DFT results

Rh thermal ALD on Rh(111) with Rh(C$_{2}$H$_{4}$)$_{2}$(acac) as precursor and H$_{2}$O as co-reactant, doses: 10 Pa for 2 s then 100 Pa for 10 s, with 5 s purges, acac: acetylacetonate by a mean-field microkinetic model on r²SCAN+rVV10//rev-vdW-DF2 (worse than guessing on published processes) (remark: this model missed its lab check; the model has no sink for the precursor's carbon, so any that stays limits growth; the slab's lower magnetic state isn't used; no growth of Rh, with solid C favoured; that may be false, as this functional puts deposition too far uphill) → net Rh atom uptake per ALD cycle at 200 °C 0.025 atoms/nm²